First-principles data

r2SCAN meta-GGA run on Al-substituting Ta at the [001] symmetric tilt Σ5 (310) grain boundary in CsCl-type RuAl, X_Al substitutional at the GB, distance to GB plane 3.2 Å, one X atom per 0.84 nm² (remark: not checked against measurements) finished: energy of the segregated solute minus that of the solute on a substitutional site in bulk RuAl = 0.32 eV